Sr2Sc4SiS5 [P2/m] / a learned potential, on a structure that the potential relaxed and DFT didn't / MLIP-relaxed volume (no DFT relaxation): 20.56 Å3/atom / MLFF formation energy E_form of the MLFF-optimised structure without DFT re-optimisation: -1.952 eV atom⁻¹ / machine-learned force field energy above the hull of competing phases (MLFF-optimised geometry, not optimised by DFT): 63 meV per atom
(101) HoScS3 surface [Pnma] / DFT-r2SCAN / E_surf: 0.8 J/m²
Tl2MgNiAl10F36 [P-1] / DFT-r2SCAN / G: 56 GPa / tensile modulus: 126 GPa
Al2Te5 [I4/m] / r2SCAN+rVV10 / V/N: 32 Å3/atom